orthorhombic RbB₄CN₃ (space group Amm2, #38) by r2SCAN+rVV10 => ρ_calc 2.39 g/cc, cohesive energy E_c 6.37 eV/atom
LiIr2H6 (space group Fm-3m) by r2SCAN meta-GGA => ρ_calc 8.56 g/cc, decomposition energy (negative if stable) 154 meV per atom, cohesive energy E_c 3.35 eV/atom, density of states at the Fermi level 0.25 per eV per atom
tetragonal Tl₂BaGeTe₄ (space group I4̄2m, #121) by r2SCAN meta-GGA => ρ_calc 6.58 g/cc, decomposition energy (negative if stable) 23 meV per atom, cohesive energy E_c 3.10 eV/atom
monoclinic PtGaAlO₅ (space group C2/m, #12) by r2SCAN meta-GGA => ρ_calc 6.68 g/cc, decomposition energy (negative if stable) 28 meV per atom, cohesive energy E_c 5.18 eV/atom
Al2CO (space group Pbca), no spin by r2SCAN+rVV10 => ρ_calc 2.84 g/cc, cohesive energy E_c 6.05 eV/atom; vs observed: Al2CO (wurtzite type, P63mc): density = 3.09 g/cm³ (X-ray density, x-ray diffraction)
Ba3Sb2P4 (space group P21) by r2SCAN meta-GGA => ρ_calc 4.61 g/cc, decomposition energy (negative if stable) 68 meV per atom, cohesive energy E_c 3.65 eV/atom
orthorhombic LuInGa₂O₆ (space group Pbca, #61) by r2SCAN meta-GGA => ρ_calc 6.71 g/cc, cohesive energy E_c 5.40 eV/atom
hexagonal LaYCo₂Ni₆B₂ (space group P6/mmm, #191) by r2SCAN meta-GGA => ρ_calc 7.89 g/cc, decomposition energy (negative if stable) 55 meV per atom, cohesive energy E_c 5.15 eV/atom, density of states at the Fermi level 0.68 per eV per atom
CoNi4GaTe2 (space group R-3m) by r2SCAN meta-GGA => ρ_calc 8.45 g/cc, cohesive energy E_c 3.99 eV/atom, density of states at the Fermi level 0.50 per eV per atom
monoclinic Ca₃TiOS₄ (space group Cm, #8) by r2SCAN meta-GGA => ρ_calc 2.79 g/cc, decomposition energy (negative if stable) 86 meV per atom, cohesive energy E_c 5.20 eV/atom, density of states at the Fermi level 0.10 per eV per atom
orthorhombic Al₂Se₃ (space group Cmce, #64), non-spin-polarized by r2SCAN+rVV10 => ρ_calc 3.65 g/cc, cohesive energy E_c 4.07 eV/atom; vs observed: Al2Se3 (phase not stated): cohesive energy = 3.93 eV per atom (heats of formation); Al2Se3 (α): density = 3.91 g/cm³
triclinic Bi₂AlO₅ (space group P1, #1) by r2SCAN+rVV10 => ρ_calc 8.42 g/cc, decomposition energy (negative if stable) 39 meV per atom, cohesive energy E_c 4.77 eV/atom